Q: What does MS-B86bl give for Mg3MoN4 (Pmn21) (+1.5% biaxial strain in the (010) plane, other dimensions held) (remark: doubtful)?
A: The mean electron effective mass is 2.52 electron masses.

Q: What does v2-sregTM give for rhombohedral CoF$_{6}$Ga (R$\bar{3}$) (-1.5% [0001] uniaxial strain)?
A: The spin polarisation near the Fermi level is -99.98 % and the largest spin moment on one atom is 3.195 μB.

Task: estimate the HSE06 result for cubic BaNaP (F$\bar{4}$3m).
Answer: onset of strong absorption (10 per μm) 2.610 eV, reflectance at 589 nm 22.07 %, refractive index at 589 nm 2.772, extinction coefficient at 589 nm 0.001, refractive index at 193 nm 1.353 and extinction coefficient at 193 nm 1.354

Task: estimate the MACE-MPA-0 (machine-learned potential) result for tetragonal ordered Hf$_{0.5}$Zr$_{0.5}$PtPd$_{2}$ (P4/mmm).
Answer: shear modulus (Hill average) 97.92 GPa, Young's modulus (Hill average) 255.0 GPa, elastic constant C11 369.3 GPa, elastic constant C12 128.8 GPa, elastic constant C13 158.9 GPa and elastic constant C33 301.6 GPa

Q: What does rVV10 give for HfZrTaSe6 (Cm)?
A: The formation energy is -1.1 eV per atom.

Q: What does HISS give for Sn4TeS7 (P3m1) (+3% biaxial strain in the (0001) plane)?
A: The mean electron effective mass is 0.46 electron masses.

Q: What does HSEsol give for orthorhombic AlAuSr$_{2}$ (Amm2)?
A: The transverse speed of sound in a polycrystal is 1.572 km/s and the elastic Debye temperature is 166.6 K.

Task: estimate the HISS result for V5W3Pd4 (Imm2) (remark: doubtful: the average over energy may be far from the value at the Fermi level itself, and can even change the other way).
Answer: density of states within about 0.4 eV of the Fermi level 0.473 states/eV per atom

Task: estimate the r2SCAN result for Cd3HgSe4 (Pm) (-1.2% biaxial strain in the (100) plane).
Answer: volume 29 Å³ per atom

Task: estimate the MS-B86bl result for In3Se2S (Immm) (on the lattice of Sc3Se2S).
Answer: density of states within about 0.2 eV of the Fermi level 0.362 states/eV per atom

Task: estimate the G0W0+BSE result for cubic cesium fluorosilicate (Fm$\bar{3}$m) (lattice parameters set to Cs$_{2}$GeF$_{6}$ values).
Answer: binding energy of the lowest direct exciton 1.687 eV and refractive index at 589 nm with excitons 1.420
When unstrained Cs2SiF6 (Fm-3m) is measured, the refractive index is 1.3847 (at 589 nm).

Q: What does SOGGA give for orthorhombic Mn$_{3}$Ni$_{5}$ (Cmmm)?
A: The net magnetic moment is 1.6 μB per atom.

Task: estimate the SevenNet-l3i5 (machine-learned potential) result for tetragonal Au$_{6}$ScZn (P4/mmm).
Answer: lowest optical phonon at the zone centre (negative if imaginary) 27.70 cm⁻¹

Task: estimate the vdW-DF2 result for tetragonal Ru$_{5}$Sc$_{4}$Y (P4/mmm) (remark: doubtful: it includes the strain energy of another functional's geometry).
Answer: formation energy -0.6 eV per atom

Q: What does PET-OMAD-S (machine-learned potential) give for tetragonal Ag$_{2}$Ga$_{2}$Y (I4/mmm) (lattice parameters set to YAg$_{2}$Si$_{2}$ values)?
A: The elastic constant C44 is 48.76 GPa and the Poisson's ratio (Hill average) is 0.368.

Q: What does WC give for SnGe2SSe2 (P3m1) (remark: doubtful: it includes the strain energy of another functional's geometry)?
A: The formation energy is -0.3 eV per atom.

Task: estimate the LDA result for cubic TlY$_{3}$ (Pm$\bar{3}$m) (under biaxial strain of +1.5% in the (111) plane, other dimensions fixed).
Answer: density of states within about 0.2 eV of the Fermi level 1.534 states/eV per atom, mean Fermi velocity 2.218 10⁵ m/s, energy relative to the unstrained cell 4.840 meV/atom and mean in-plane stress, positive in tension 1.824 GPa

Q: What does r2SCAN give for orthorhombic InMgRu (Amm2) (-1.2% (001) biaxial strain)?
A: The lattice constant a is 4.362 Å, the lattice constant b is 3.320 Å, the lattice constant c is 13.89 Å, the density is 7.932 g/cm³, the mean distance to the nearest neighbour is 2.761 Å and the shortest distance from In to its first shell of neighbours is 2.753 Å.

Task: estimate the PBEsol+DMFT result for orthorhombic CuNbNi (Pma2).
Answer: largest lasting moment of a d shell in the paramagnet 0.369 μB, largest instantaneous moment of a d shell 1.813 μB and mass enhancement of the quasiparticles 1.304

Q: What does MACE-MPA-0 (machine-learned potential) give for tetragonal NiRhTa$_{4}$ (I422)?
A: The volume is 16 Å³ per atom.

Q: What does PBEsol give for trigonal AsBeCaH (P3m1)?
A: The formation energy is -0.8 eV per atom.

Q: What does rev-vdW-DF2 give for cubic cadmium(II) oxide (Fm$\bar{3}$m) (-2% (001) biaxial strain)?
A: The density of states within about 0.2 eV of the Fermi level is 0.144 states/eV per atom, the energy relative to the unstrained cell is 7.614 meV/atom and the mean in-plane stress, positive in tension is -4.717 GPa.

Task: estimate the PBEsol+DMFT result for orthorhombic ordered SrMn$_{2}$Sn$_{0.5}$Si$_{1.5}$ (Amm2).
Answer: largest lasting moment of a d shell in the paramagnet 2.201 μB and largest instantaneous moment of a d shell 2.783 μB

Q: What does r2SCAN give for monoclinic LuScSe$_{4}$Tl$_{2}$ (P2/m)?
A: The hole mass (harmonic mean over directions) is 0.261 m_e, the shear modulus (Hill average) is 28.10 GPa, the Young's modulus (Hill average) is 70.32 GPa, the Poisson's ratio (Hill average) is 0.251 and the longitudinal speed of sound in a polycrystal is 3.422 km/s.